Calculated properties

In$_5$GaSe$_6$ (Cm, #8), (001) in-plane biaxial strain of +2%, no out-of-plane cell relaxation by HSE06+D3 -> average nearest-neighbor distance ⟨d$_{NN}$⟩ 2.612 Å, shortest center-to-vertex distance in the Se coordination polyhedron 2.481 Å, d$_{max}$ from Se to its first coordination shell 2.681 Å